DFT results

At the LAK on r²SCAN geometries level, diamond (Fd-3m) with Te_C defects at a concentration of 5.5×10²¹ cm⁻³ (site fraction 3.12%) (neutral dopant in a 3m configuration, repeated periodically, cell clamped at the dopant-free r2SCAN lattice, SO coupling ignored) (remark: not checked against measurements; another form is close in energy, and other methods may prefer it; its carriers are neither clearly free nor bound; the conduction band edge is ill-defined) shows a shift of the lowest split CBM level upon doping of -0.920 eV, a spectral weight of the lowest sublevel of the split CBM of 64 %, a change in energy on doping of the second-lowest level arising from the conduction band edge splitting of 0.139 eV and a CB-edge spectral weight in the 2nd-lowest split level of 25 %.
According to TASK on r²SCAN+rVV10 geometries, W-site-doped 2H-WSe₂ (P63/mmc) with an atomic ratio Fe/(W + Fe) of 4.17% (6.7×10²⁰ cm⁻³) (bulk layered solid, neutral supercell doping, frozen undoped r2SCAN+rVV10 lattice, site point group -6m2, scalar-relativistic (no SOC)) (remark: not checked against measurements; another form is close in energy, and other methods may prefer it) has a minority-spin energy shift of the lowest split CBM component (doped minus undoped) of -0.286 eV, a spectral weight of the lowest minority-spin CBM-derived level of 8 %, a change in energy with doping of the next-to-lowest level split from the bottom of the conduction band, for minority spin of -0.013 eV and a spectral weight of the second-lowest minority-spin level derived from the conduction-band edge of 86 %.
At the LAK on r²SCAN geometries level, Zn₂SnO₄ (P₄₁₂₂) doped to 1.5×10²¹ cm⁻³ with Ta on the Zn sublattice (6.25% of sites) (dopants: neutral and periodic, site neighbors: 6 O, lattice: undoped r2SCAN, site symmetry: 1, SOC: off) (remark: not checked against measurements; its carriers are neither clearly free nor bound; the conduction band edge is ill-defined) shows an energy shift upon doping of the lowest majority-spin level of the split conduction band minimum of -0.831 eV, a majority-spin spectral weight of the lowest CBM sublevel of 47 %, a doping-induced shift of the second-lowest majority-spin CBM sublevel of 0.601 eV and a spectral weight of the second-lowest level into which the conduction band edge splits, majority spin of 42 %.